First-principles data

We ran hybrid DFT (HSE06) on BaAg2Se2 (I4/mmm) and found that its calculated smallest direct gap is 1.535 eV.
We ran DFT (LDA) on K2MgCl2I2 (I4/mmm) and found that its formation energy is -1.91 eV per atom.
When Cs2RbKCl2F2 (P2/m) is calculated with optPBE-vdW (remark: doubtful: the cell and its end members may not have kept one structure), the energy of mixing from Cs2RbKF4 and Cs2RbKCl4 in the P2/m structure is 99.05 meV/atom.
When CdHgZn2S4 (R3m) is calculated with DFT (r2SCAN), the volume is 22.5 Å³ per atom.
We ran optB88-vdW on Heusler NbRu2Al (+1.5% [111] uniaxial strain) (remark: without LO-TO splitting) and found that its highest zone-center phonon frequency is 289 cm⁻¹.
When strontium carbonate (R3m) (-0.75% [0001] uniaxial strain) is calculated with hybrid DFT (HSE06), the calculated smallest direct gap is 6.511 eV, the energy relative to the unstrained cell is 0.205 meV/atom and the uniaxial stress, positive in tension is -0.353 GPa.
We ran MS1 on Ta2RuAl3 (P63/mmc) and found that its density of states within about 0.4 eV of the Fermi level is 0.620 states/eV per atom.
We ran DFT (r2SCAN) on MgCoGe (P4/nmm) (+0.75% isotropic strain within the (001) plane) (remark: without LO-TO splitting) and found that its highest zone-center phonon frequency is 293 cm⁻¹.